Calculated properties

Task: estimate the HISS+SOC result for Rb2TlI3 (Immm) (+1.5% biaxial strain in the (001) plane, other dimensions held) (remark: without LO-TO splitting).
Answer: top zone-centre optical mode 76 cm-1

Task: estimate the PET-OMat-S (machine-learned potential) result for CdNa2O2 (No. 139) (remark: without LO-TO splitting).
Answer: top zone-centre optical mode 605 cm-1

Q: What does r2SCAN give for YScZn4 (C2/m) (remark: without LO-TO splitting)?
A: The top zone-centre optical mode is 224 cm-1.

Task: estimate the PBEsol result for AuIr3 (No. 166) (-1% (0001) biaxial strain) (remark: without LO-TO splitting).
Answer: top zone-centre optical mode 206 cm-1